First-principles data

1. Cs₂LiBiO₃ (Pnma): HSE06 energy of formation -1.4 eV/atom
2. CuFe₂PtO₄ (R3̄m): r²SCAN+U energy of formation -1.2 eV/atom
3. WSi₂N₄ (P6̄m2): r2SCAN energy of formation -1.1 eV/atom
4. Pd₂SeS₃ (P2₁): r2SCAN energy of formation -0.3 eV/atom
5. Ga3AsP3H3 (Cmc21): HSEsol energy of formation -0.3 eV/atom
6. IrZn₂ (Cmmm): r²SCAN+rVV10 energy of formation -0.2 eV/atom
7. GdBiFe₂O₆ (P2₁/m): r2SCAN energy of formation -2.1 eV/atom
8. WO₃ (P6): r²SCAN+U energy of formation -2.2 eV/atom; vs lab value: WO3 (monoclinic, P21/c): formation enthalpy = -842.7 kJ/mol, or -2.184 eV/atom (298 K)
9. Cu2TiSe3 (C222): r²SCAN+rVV10 energy of formation -0.7 eV/atom
10. In₂TiO₅ (Pnma): r²SCANh energy of formation -2.4 eV/atom
11. Hf₃WN₆ (Ia3̄): r2SCAN energy of formation -1.4 eV/atom
12. VMn₂Fe (Fm3̄m): OFR2 energy of formation -0.1 eV/atom
13. Mg₆As₃P (P3̄m1): r²SCAN+rVV10 energy of formation -0.8 eV/atom
14. CaY₂Te₃ (Immm): r²SCAN+rVV10 energy of formation -1.7 eV/atom
15. Li₈InGa₇Te₁₆ (P1): r²SCAN+rVV10 energy of formation -0.7 eV/atom
16. MgAu₄Zn₃ (P4/mmm): r2SCAN energy of formation -0.3 eV/atom